Simulation summary

Q: What does optB86b-vdW give for an AbA–BcB–CaC–BcB–CaC–BcB-stacked 6-layer MoS2 slab (site order: bottom to top, uppercase = anion) (remark: not checked against measurements)?
A: The calculated band-gap energy is 0.95 eV.

Q: What does r2SCAN+rVV10 give for Pbcn-phase Hf0.5Zr0.5O2 with Si and Ce substituting 3.12% and 3.12% of the cations, respectively (stress-free, Hf15Zr15SiCeO64 SQS supercell, one configuration) (remark: not checked against measurements)?
A: The calculated band-gap energy (counting any defect levels) is 2.54 eV.

Task: estimate the HSE06 on r2SCAN+rVV10 geometries result for polar Pca2₁ HfO2 containing Y on 6.25% of cation sites together with compensating O-site vacancies on 1.56% of O sites ((001) film, 0% biaxial strain, Hf30Y2O63 SQS cell, homogeneous polarization switching with polar and spacer layers interchanged).
Answer: calculated band-gap energy (at the transition state) 5.45 eV

Q: What does HSE06 on r2SCAN+rVV10 geometries give for Ca-Hf co-doped wurtzite AlN with 8.33% Ca and 8.33% Hf on the cation sites ((0001) film, +1% biaxial strain, one Al40Ca4Hf4N48 SQS, lowest-barrier unconstrained switching path found, 48 f.u.)?
A: The calculated band-gap energy (at the transition state) is 3.87 eV.

Task: estimate the HSE06 on r2SCAN+rVV10 geometries result for monolayer HfS2 on a polar monolayer of CuInP2Se6 (√3×√3 on 1×1 cells, rotated by 30°, the polar layer strained to fit, the polar layer's dipole towards HfS2, which lies on its side with the Cu) (remark: not checked against measurements).
Answer: calculated band-gap energy 0.99 eV

Q: What does GGA-PBEsol give for t-phase ZrO2 (P42/nmc) doped with 6.25% Al (cation-site basis) and 3.12% Cl (anion-site basis) (stress-free, Zr30Al2O62Cl2 SQS supercell, one configuration) (remark: not checked against measurements)?
A: The calculated band-gap energy (counting any defect levels) is 3.85 eV.

Task: estimate the HSE06 on r2SCAN+rVV10 geometries result for the antipolar Pbca phase of HfO2 with Gd substituted on 6.25% of the cation sites and 1.56% of the O sites vacant for charge compensation (epitaxially strained to the (001) plane of the polar phase at -2% biaxial strain, in its own lowest-energy orientation, single Hf30Gd2O63 SQS) (remark: not checked against measurements; 4f levels left out).
Answer: calculated band-gap energy (counting any defect levels) 5.54 eV

Task: estimate the r2SCAN meta-GGA result for tetragonal (P42/nmc) ZrO2 with uncompensated vacancies on 3.12% of the O sites (clamped to the polar phase's (001) plane at 0% biaxial strain, in its own lowest orientation, Zr32O62 cell) (remark: not checked against measurements).
Answer: calculated band-gap energy (counting any defect levels) 1.35 eV

Task: estimate the r2SCAN meta-GGA result for antipolar orthorhombic (Pbca) Hf0.5Zr0.5O2 with Lu on 6.25% of the cation sites and compensating vacancies on 1.56% of the O sites (clamped to the polar phase's (001) plane at -2% biaxial strain, in its own lowest orientation, one quasi-random Hf15Zr15Lu2O63 cell) (remark: not checked against measurements).
Answer: calculated band-gap energy (counting any defect levels) 3.98 eV

Task: estimate the r2SCAN+rVV10 result for Pbcn-phase Hf0.5Zr0.5O2 with Sc and W substituting 12.5% and 6.25% of the cations, respectively (stress-free, Hf13Zr13Sc4W2O64 SQS supercell, one configuration) (remark: not checked against measurements).
Answer: calculated band-gap energy (counting any defect levels) 3.26 eV

Q: What does GGA-PBEsol give for polar orthorhombic (Pca21) Hf0.5Zr0.5O2 with uncompensated vacancies on 3.12% of the O sites (clamped to the polar phase's (111) plane at +2% biaxial strain, in its own lowest orientation, one quasi-random Hf16Zr16O62 cell) (remark: not checked against measurements)?
A: The calculated band-gap energy (counting any defect levels) is 1.33 eV.

Task: estimate the HSE06 on r2SCAN+rVV10 geometries result for a bilayer of GaSe-type Ga2SeTe (Se-Ga-Ga-Te from the bottom) on SnSe2 in AbC AbbA stacking (stacking sequence read from the bottom up, capital letters denote anions, lattice-matched by strain) (remark: not checked against measurements).
Answer: calculated band-gap energy 0.61 eV

Task: estimate the HSE06 on r2SCAN+rVV10 geometries result for polar Pca2₁ Hf0.5Zr0.5O2 containing Sc on 12.5% of cation sites together with compensating O-site vacancies on 3.12% of O sites ((001) film, -2% biaxial strain, Hf14Zr14Sc4O62 SQS cell, homogeneous polarization switching via the tetragonal phase) (remark: the polar phase is strongly distorted).
Answer: calculated band-gap energy (at the transition state) 5.43 eV

Q: What does HSE06 on r2SCAN+rVV10 geometries give for polar Pca2₁ HfO2 containing Sc on 6.25% of cation sites together with compensating O-site vacancies on 1.56% of O sites (epitaxially strained to the (001) plane of the polar phase at +1% biaxial strain, in its own lowest-energy orientation, single Hf30Sc2O63 SQS) (remark: not checked against measurements)?
A: The calculated band-gap energy (counting any defect levels) is 5.09 eV.

Q: What does HSE06 on r2SCAN+rVV10 geometries give for AlN with dual cation substitution by Mg (12.5%) and W (4.17%) in the layered-hexagonal (h-BN-type) phase, layers held planar (stress-free, Al40Mg6W2N48 SQS supercell, one configuration) (remark: this method missed its lab check)?
A: The calculated band-gap energy (counting any defect levels) is 1.89 eV.

Task: estimate the GGA-PBEsol result for tetragonal (P42/nmc) Hf0.5Zr0.5O2 with Pr on 18.8% of the cation sites and compensating vacancies on 4.69% of the O sites (stress-free, one quasi-random Hf13Zr13Pr6O61 cell) (remark: not checked against measurements; the tetragonal cell is distorted, and is tetragonal only on average; the atoms moved further after the cell was relaxed, which leaves some stress; nearer to cubic than to tetragonal; 4f levels left out).
Answer: calculated band-gap energy (counting any defect levels) 3.60 eV